According to DFT (r2SCAN), ordered PbSi3.5Ge0.5 in Cm has an average bond length from Si to its 4 closest atoms of 2.434 Å and an average bond length from Ge to its 4 closest atoms of 2.596 Å.